DFT results

Calculations on CrO2Si in #13 with r2SCAN+U yield an elastic constant C44 of 60.9 GPa, an elastic constant C55 of 107 GPa, an elastic constant C66 of 113 GPa, an elastic constant C15 of 19.0 GPa, an elastic constant C25 of -17.9 GPa and an elastic constant C35 of 31.3 GPa.
With r2SCAN shifted to the HSE06 gap, we obtain for Ag3InO8P2 in #12 a long-wavelength refractive index of 1.84, an electronic contribution to the dielectric constant of 3.40, a n at 589 nm of 1.87, a birefringence in the long-wavelength limit of 0.016, a 589 nm birefringence of 0.017 and a reciprocal dispersive power of 40.
Calculations on Pt2Si4Sr3 in #12 with DFT (r2SCAN) yield a lightness (L*) of 73, an a* coordinate in CIELAB color space of -3, a CIE b* of 12 and a CIE 1976 a,b chroma of 12.
Calculations on Hf4Rh2In5 in P2/m with DFT (r2SCAN) yield a mean Bader effective charge Q_B of Hf of 1.43 e, a mean Bader effective charge Q_B of Rh of -1.65 e and a mean Bader effective charge Q_B of In of -0.48 e.
Calculations on Hg3PaCl6 in C2/m with r2SCAN+rVV10 yield a plasma frequency of 2.98 eV, a root mean square (RMS) electron velocity on the Fermi surface of 13.9 ×10⁵ m/s, a ρ_0 × λ of 76.4 ×10⁻¹⁶ Ω m², a minimum plasma frequency of 0.12 eV, a maximum Drude plasma frequency of 5.16 eV and a resistivity–mean free path product along the best axis of 25.5 ×10⁻¹⁶ Ω m².
With DFT (r2SCAN), we obtain for La3P5Ti in #193 a wavelength of the dip in reflectivity of 410 nm and a reflectivity at the dip wavelength of 38 %.
Calculations on Fe3Pt in #223 with DFT (r2SCAN) yield an absolute value of the spin moment μ_S at the Fe site (SOC included) of 3.06 μ_B, an absolute value of the spin moment μ_S at the Pt site (SOC included) of 0.51 μ_B and a net spin magnetisation including spin-orbit coupling of 9.36 μB per formula unit.
With DFT (r2SCAN), we obtain for Au2Nb2Ta in #139 a mean Bader atomic volume of tantalum of 17.7 Å3, a mean Bader atomic volume of niobium of 15.5 Å3 and a mean Bader atomic volume of gold of 19.8 Å3.
Calculations on F6Fr2Yb in #189 with hybrid DFT (HSE06) yield a calculated electronic band gap of 0.5 eV.
With hybrid DFT (HSE06), we obtain for C4H20MnN4O18V6 in #2 a calculated electronic band gap of 2.9 eV.
Calculations on CsS4SmTi in #11 with r2SCAN+rVV10 shifted to the HSE06 gap yield a long-wavelength refractive index of 2.27, an electronic contribution to the dielectric constant of 5.15, a n at 589 nm of 2.41, a birefringence in the long-wavelength limit of 0.103, a 589 nm birefringence of 0.140 and a reciprocal dispersive power of 11.
Calculations on Br2O2ScV in #25 with r2SCAN + SOC yield an orbital magnetic moment of vanadium with spins along the a axis of -0.029 μ_B and a V orbital moment for magnetization along the b axis of -0.026 μ_B.
Calculations on Bi16Te3 in #166 with r2SCAN+rVV10 yield a DOS(E_F) of 0.063 per eV per atom.
With DFT (r2SCAN), we obtain for Au2GaY in #194 a free-carrier plasma energy without interband screening of 4.98 eV, a minimum unscreened ħω_p over polarizations of 3.91 eV, a ħω of the lowest plasmon of 12.64 eV, a plasmonic FOM (−Re ε/Im ε) at 633 nm of 0.23, a solar energy absorption of an opaque layer of 39 % and a visible transmittance T_vis at a film thickness of 10 nm of 39 %.
With r2SCAN+rVV10, we obtain for Nb5Te8 in #12 a mean Bader atomic volume of niobium of 16.1 Å3 and a mean Bader atomic volume of tellurium of 32.1 Å3.
With r2SCAN+U, we obtain for Li5MnNi4O10 in #2 an opposite-spin valence band edge below the VBM of 0.81 eV and an opposite-spin conduction band edge above the CBM of 1.39 eV.
With r2SCAN+U+rVV10, we obtain for V3WO4(PO4)4 in P2 a calculated E_CBM − E_VBM in the gapped spin channel of 2.56 eV.
With DFT (r2SCAN), we obtain for AuBiPd3 in #11 (remark: metallic, and in good metals electrons carry most of the heat) a Pugh's ratio B/G of 5.11, a longitudinal wave speed c_L of 3.56 km s⁻¹, a speed of sound (transverse waves) of 1.40 km s⁻¹, an average acoustic velocity of 1.59 km s⁻¹, a Debye characteristic temperature of 183 K and a κ_ph,min of 0.53 W/(m·K).
Calculations on Br6InNaSn2 in #1 with r2SCAN+rVV10 yield a main component V_zz of the EFG tensor at Na of 0.53 ×10²¹ V/m², a η_Q(Na) of 0.49, a Na quadrupolar coupling magnitude of 1.32 MHz, a Na NQR frequency ν_NQR (highest line) of 0.686 MHz, a main component V_zz of the EFG tensor at In of -2.24 ×10²¹ V/m² and a η_Q(In) of 0.66.
Calculations on KNaWCl6 in P-31c with r2SCAN+U+rVV10 yield a total magnetic moment per atom of 0.2 μB per atom.
With DFT (r2SCAN), we obtain for Sc2IrAgC in P4/mmm (remark: metallic, and in good metals electrons carry most of the heat) a Pugh's ratio B/G of 1.85, a longitudinal wave speed c_L of 5.50 km s⁻¹, a speed of sound (transverse waves) of 3.08 km s⁻¹, an average acoustic velocity of 3.43 km s⁻¹, a Debye characteristic temperature of 402 K and a κ_ph,min of 1.0 W/(m·K).
Calculations on ScNi2Pt in P4/mmm with DFT (r2SCAN) yield a scandium 3d occupation number per atom of 2.0, a barycentre of the filled part of the Sc 3d band referenced to the Fermi energy of -2.80 eV, a nickel 3d occupation number per atom of 8.8, a barycentre of the filled part of the Ni 3d band referenced to the Fermi energy of -1.74 eV, a platinum 5d occupation number per atom of 9.0 and a barycentre of the filled part of the Pt 5d band referenced to the Fermi energy of -3.79 eV.
Calculations on Y2ZnAl in Fm-3m with DFT (r2SCAN) yield an ε_1 at 633 nm of 4.3 and an absorptive part ε_2 of the complex permittivity for 633 nm light of 25.
With DFT (r2SCAN), we obtain for Ba2PtTiO6 in Fm-3m a dE_g/dP of 19.4 meV/GPa, a calculated bandgap volume deformation potential α_V of -3.50 eV, a calculated direct band gap deformation potential ∂E_g,dir/∂ln V of -3.53 eV and a K of 180 GPa.